First-principles data

With r2SCAN+rVV10, we obtain for potassium hexafluorotitanate (K₂TiF₆) (P-3m1) a ΔEf of -3.6 eV atom⁻¹.
With DFT (r2SCAN), we obtain for sodium zinc antimonide (NaZnSb) (P6₃mc) a ΔEf of -0.4 eV atom⁻¹.
With DFT (r2SCAN), we obtain for cubic potassium hexafluorosilicate (Fm-3m) a ΔEf of -3.4 eV atom⁻¹. When K2SiF6 (Fm-3m) is measured, the formation enthalpy is -2956 kJ/mol (298 K).
With DFT (r2SCAN), we obtain for MoPt2Si3 (Pmc21) a ΔEf of -0.6 eV atom⁻¹.
Calculations on cubic magnesium hexafluorozirconate with DFT (r2SCAN) yield a ΔEf of -4.0 eV atom⁻¹.
With DFT (r2SCAN), we obtain for Hf2PdH2 (I4/mmm) a ΔEf of -0.6 eV atom⁻¹.
Calculations on Cr3Ge (Pm-3n) with DFT (PBEsol) yield a ΔEf of -0.2 eV atom⁻¹.
Calculations on Sr2BiBr (R-3m) with r2SCAN+rVV10 yield a ΔEf of -1.6 eV atom⁻¹.
Calculations on PtHg (R-3m) with DFT (r2SCAN) yield a ΔEf of 0.1 eV atom⁻¹. When PtHg (P4/mmm) is measured, the formation enthalpy is -4.6 kcal/mol, or -0.0997 eV/atom.